First-principles data

SiO2 on Si(001) (model 2), Si dangling bond (backed by three Si, a model of the Pb1 centre) near the interface, 1.1 Å into the Si from interface 2, total charge -1, reaction: Si-H → H in one of that atom's back bonds by HISS (remark: one path at one site in one model; the bonds that change differ from those named; the same calculation in HSE06 missed its lab check) -> energy of the final state relative to the neutral passivated site alone and an electron at the conduction edge of Si 1.88 eV